At the PBEsol on HSE06 geometries level, a pair made of aluminum replacing silicon and oxygen replacing carbon (Al_Si–O_C) in 4H-carborundum (4H polytype, charge 0, spin 1/2, on the hexagonal site of C and the quasi-cubic site of Si, about C1 symmetry, nucleus: C with 4 Si at 1.87 to 1.89 Å, 4.6 Å from the atom with the most spin) shows an isotropic ¹³C hyperfine coupling constant of 19.8 MHz, a dipolar ¹³C hyperfine coupling constant T (A∥ = a_iso + 2T) of 1.59 MHz and a N↑ − N↓ in the atom's Voronoi cell of 0.018 electrons.

At the HSE level, a substitutional gold impurity (Au_C) in diamond (carbon) (charge -1, spin 1, about C3v symmetry, nucleus: C with 3 C at 1.48 to 1.49 Å and 1 Au at 1.89 Å, 1.89 Å from the atom with the most spin) shows an isotropic ¹³C hyperfine coupling constant of -4.60 MHz, a dipolar ¹³C hyperfine coupling constant T (A∥ = a_iso + 2T) of -1.24 MHz, a N↑ − N↓ in the atom's Voronoi cell of 0.010 electrons, a PAW-sphere s spin population of the atom of -0.001 electrons and a l = 1 component of the spin population in the atom's PAW sphere of -0.004 electrons.

According to PBEsol on HSE06 geometries, a pair made of carbon replacing oxygen and carbon replacing oxygen (C_O–C_O) in monoclinic zirconium oxide (charge +1, spin 1/2, on the O site with 3 Zr at a mean 2.09 Å and the O site with 3 Zr at a mean 2.09 Å, about C1 symmetry, nucleus: C with 1 C at 1.29 Å and 3 Zr at 2.24 to 2.69 Å, part of the defect, 1.29 Å from the atom with the most spin) has an isotropic ¹³C hyperfine coupling constant of 10.3 MHz, a dipolar ¹³C hyperfine coupling constant T (A∥ = a_iso + 2T) of 18.9 MHz and a N↑ − N↓ in the atom's Voronoi cell of 0.217 electrons.